First-principles data

gas-phase formation of Zn(CH₃)I and CH₄ from Zn(CH₃)₂ and HI by protonolysis; ωB97M-V//ωB97X-D3(BJ); reaction enthalpy at 298 K: -173.5 kJ/mol; Gibbs energy of reaction at 100 °C and 1 bar: -168.1 kJ/mol; Gibbs energy of reaction at 200 °C and 1 bar: -166.6 kJ/mol; Gibbs energy of reaction at 300 °C and 1 bar: -164.8 kJ/mol; Gibbs energy of reaction at 400 °C and 1 bar: -162.9 kJ/mol
4H-SiC, In at the C position, 4H, C(h) site, charge state +2, 3 unpaired electrons, free-carrier scattering neglected, directionally averaged; HSE06 (partly with r2SCAN force constants) + T-matrix and Boltzmann transport (remark: the same calculation in r2SCAN missed its lab check on dopants that give free carriers; the defect's scattering is probably a little low; leaves out scattering by the defect's spin or reorientation; from a small supercell, whose images affect the defect strongly); threshold defect concentration (lowering the lattice thermal conductivity at 300 K by 10%): 2.5e+18 cm⁻³; threshold defect concentration (lowering the lattice thermal conductivity at 300 K by 50%): 3.6e+19 cm⁻³
surface reaction SiBr₂N(CH₃)₂_ads → N(CH₃)₂_ads + SiBr₂_ads on C54 TiSi₂(111), Si termination; harmonic transition-state theory on optB88-vdW//rev-vdW-DF2 (remark: the same calculation in rev-vdW-DF2 missed its lab check on barriers); log10 of the forward rate constant in s⁻¹ (200 °C): 7.2; log10 of the forward rate constant in s⁻¹ (300 °C): 8.4; log10 of the forward rate constant in s⁻¹ (400 °C): 9.2; log10 of the backward rate constant in s⁻¹ (300 °C, per site at unit coverages): 11.0
beta-Si3N4 (P63/m), interstitial Ta; r2SCAN with HSE06 band edges (remark: a lower state may be missing); lowest stable charge: -1 e
Ge(100)-(2×1), with one SH and one H on each dimer, and every SH on the same side of the row, surface S atom (bonded to Ge, and to Si of the adsorbate; accepting an H bond from S; 0.1 Å below the adsorbate-free surface's top heavy atom) beside the adsorbed product of the step S-H* + SiMe3(NMe2) → S-SiMe3* + HNMe2, coverage 0.78 per nm²; r2SCAN ΔSCF on r2SCAN+rVV10 geometries (remark: its lab check passed, but had no case like this; the product may have lower forms); core-level S 2p3/2 binding energy (from the vacuum level of the adsorbate-free surface, calibrated to one measured line): 166.55 eV
(2×1)-reconstructed Si(100) carrying one F on every dimer atom, etch step (*Si)2(*SiF)GeF + HF(g) → (*Si)(*SiF)GeF2 + *SiH (HF breaking the Ge-Si back bond; Ge in place of the reacting Si atom), 1.18 nm² surface cell; r2SCAN+rVV10; zero-point correction to the activation barrier (from the adsorbed state): -0.14 eV; zero-point correction to the transition-state energy (relative to the separated reactants): -0.07 eV; zero-point correction to the adsorption energy before reaction: 0.08 eV; zero-point correction to the reaction energy (from the separated reactants to the product): 0.01 eV
N(CH₃)₂(ads) → CH₃NCH₂(ads) + H(ads) on the W(110) surface; harmonic transition-state theory on optB88-vdW//rev-vdW-DF2 (remark: the same calculation in rev-vdW-DF2 missed its lab check on barriers); log10 of the forward rate constant in s⁻¹ (200 °C): 7.8; log10 of the forward rate constant in s⁻¹ (300 °C): 8.7; log10 of the forward rate constant in s⁻¹ (400 °C): 9.3; log10 of the backward rate constant in s⁻¹ (300 °C, per site at unit coverages): 0.9
bare β-Ga2O3(010), O atom (in C5HF6O2; bonded to C, and to Ga of the surface) of reacted hexafluoroacetylacetone (enol) (split into C5HF6O2 (on Ga and O) and H (on O)), coverage 0.73 per nm²; r2SCAN ΔSCF on r2SCAN+rVV10 geometries (remark: not checked against measurements; the surface is metastable, as it has a lower form; other products may be lower); core-level O 1s binding-energy shift (relative to O bonded to C in gaseous Hhfac): -1.46 eV; initial-state part of the O 1s shift (relative to O bonded to C in gaseous Hhfac): -0.49 eV; final-state (screening) part of the O 1s shift (relative to O bonded to C in gaseous Hhfac): -0.97 eV
single NH₃ molecule on pristine free-standing 2D SiO₂ (hexagonal bilayer), in its well within the opening; HSE06-D3(BJ) on r2SCAN+rVV10 geometries; calculated gap between the filled and empty levels at Γ (in a periodic sheet of 84 atoms): 6.65 eV
amorphous InGaZnO4 of low density (4.75 g/cm³), O atom (bonded to 2 In and 1 Zn; 3.00 Å from the defect) at an O vacancy holding one H (charge -1; as H on metal; the missing O was bonded to 2 In and 1 Ga; nearest metals Ga at 1.7 Å, In at 1.9 Å, Ga at 3.3 Å, Zn at 3.6 Å and In at 3.7 Å); LAK on r2SCAN geometries (remark: such values missed their lab check; a learned potential made the glass; it may ionize in a larger cell; metals trap two of the electrons, and in HSE06 such forms are almost never as stable as charge +1); quadrupole coupling C_Q of ¹⁷O: 5.17 MHz
the gas-phase reaction CH3CH2CCH → CH3CHCCH + H; a collision-limit estimate on ωB97M-V//PBE0-D3(BJ) with Lindemann falloff (remark: not checked against measurements); log10 of an upper bound on the rate constant in s⁻¹ (300 °C, in 100 Pa of N2): -16.2
Ir, B hopping between interstitial positions, path: the lowest for long-range travel; DFT-r2SCAN (remark: the same calculation in PBEsol missed its lab check); lowest principal value of the saddle's elastic dipole less the ground state's orientation average (positive if it expands the crystal): -6.8 eV; middle principal value of the saddle's elastic dipole less the ground state's orientation average (positive if it expands the crystal): 14.5 eV; highest principal value of the saddle's elastic dipole less the ground state's orientation average (positive if it expands the crystal): 14.5 eV
cubic Au (Fm3̄m, No. 225), free-standing (111) nanofilm (thickness 4.05 nm), 17-layer slab; PBEsol + non-self-consistent spin-orbit coupling on rescaled r2SCAN geometries; density of states at the Fermi level: 0.307 states/(eV atom)
amorphous In-Zn oxide (In:Zn = 5:1), In atom (bonded to 5 O; to 6 O without the defect; 3.72 Å from the defect) at an O vacancy (charge +2; the missing O was bonded to 4 In; nearest metals In at 2.3 Å, In at 2.5 Å, In at 2.6 Å, In at 2.7 Å and Zn at 3.2 Å); LAK on r2SCAN geometries (remark: such values missed their lab check, which had only other elements; a learned potential made the glass; the sign means little, as η is near 1); quadrupole coupling C_Q of ¹¹⁵In: -164 MHz
C (Fd-3m), Zn on C's site, charge +1, 3 unpaired electrons; PBEsol (partly with r2SCAN force constants) + T-matrix (remark: not checked against measurements; leaves out scattering by the defect's spin or reorientation; from a small supercell, whose images affect the defect strongly); resonant phonon-scattering frequency: 6.9 THz
single Bi atom on freestanding graphene with a divacancy whose 4 edge carbons each bind a single H; r2SCAN+rVV10 (remark: this method missed its lab check); binding energy (at its deepest site, against the free atom, positive if bound): -0.06 eV; energy relative to the free atom (at the transition state for passing through): 3.86 eV; energy relative to bulk Bi (at its deepest site): 2.61 eV; energy relative to bulk Bi (at the transition state for passing through): 6.40 eV; energy relative to an adatom on the pristine sheet (at its deepest site): 0.24 eV; energy relative to an adatom on the pristine sheet (at the transition state for passing through): 4.03 eV
Ni (Fm-3m), Ag on Ni's site; DFT-PBEsol (remark: the same calculation in RPBE missed its lab check); isotropic principal value of the elastic dipole (positive if it expands the crystal): 9.2 eV
an antiparallel bilayer of MgCl2 on H-MoTe2 in AbA AcB stacking, sites lettered from the bottom, anions in capitals, strained to a common lattice; DFT (LDA) (remark: not checked against measurements); energy relative to AbA BaC stacking: 41.49 meV per unit cell; interlayer spacing between the facing atomic planes: 3.897 Å; electrostatic potential step (vacuum above minus below): 78.9 mV
reaction Me-amd* → CH3NC(CH3)NCH2* + H* on Ru/Si-terminated CsCl-type RuSi(110), Me-amd: N,N'-dimethylacetamidinate; harmonic transition-state theory on rev-vdW-DF2 (remark: this method missed its lab check on barriers); log10 of the forward rate constant in s⁻¹ (200 °C): 3.1; log10 of the forward rate constant in s⁻¹ (300 °C): 4.9; log10 of the forward rate constant in s⁻¹ (400 °C): 6.1; log10 of the backward rate constant in s⁻¹ (300 °C, per site at unit coverages): 7.2
CH₃NC(CH₃)NCH(a) → CH₃NC(CH₃)NC(a) + H(a) on CoSi(100)-Co/Si; harmonic transition-state theory on optB88-vdW//rev-vdW-DF2 (remark: the same calculation in rev-vdW-DF2 missed its lab check on barriers; the saddle has no imaginary mode on a rigid slab; a much lower path may exist); log10 of the forward rate constant in s⁻¹ (200 °C): 1.5; log10 of the forward rate constant in s⁻¹ (300 °C): 3.5; log10 of the forward rate constant in s⁻¹ (400 °C): 4.9; log10 of the backward rate constant in s⁻¹ (300 °C, per site at unit coverages): 6.9
zinc-blende GaAs (F-43m), Ni on Ga's site, charge -1, 2 unpaired electrons, no free-carrier scattering, 1e20 defects/cm³; PBEsol (partly with r2SCAN force constants) + T-matrix and Boltzmann transport (remark: the same calculation in r2SCAN missed its lab check on dopants that give free carriers; the defect's scattering is probably a little low; leaves out scattering by the defect's spin or reorientation; from a small supercell, whose images affect the defect strongly; sensitive to a small gap between the defect's levels); reduction of the lattice thermal conductivity at 300 K: 51 %; added thermal resistivity at 300 K: 29 m K/kW
the reaction BN* → B* + N* on Si-terminated tetragonal MoSi2(112); r2SCAN+rVV10//rev-vdW-DF2 (remark: not checked against measurements; the surface itself rearranges; an adsorbed atom has sunk below the surface); reaction energy (each species adsorbed separately): -0.14 eV
tantalum-doped 2H-MoSe₂ (P63/mmc) at a doping level of 3.2×10²⁰ atoms/cm³ (2% Mo-site substitution), ordered uncharged dopants in a bulk layered crystal, r2SCAN+rVV10-optimized lattice of the undoped material, spin-orbit effects ignored; TASK on r2SCAN+rVV10 geometries (remark: not checked against measurements); dopant scattering potential for holes (rms matrix element times cell volume, between states 0.44 Å⁻¹ apart and 0.25 eV from the band edge): 130 eV Å³
gaseous MnCl3⁺, sextet, rearranged, cation of: manganese trichloride; ωB97X-D3(BJ); Hirshfeld charge on the Mn atom: 0.65 e; least positive Hirshfeld charge on one Cl atom: -0.14 e; most positive Hirshfeld charge on one Cl atom: 0.24 e; Hirshfeld spin population on the Mn atom: 4.71; lowest Hirshfeld spin population on one Cl atom: 0.05; highest Hirshfeld spin population on one Cl atom: 0.19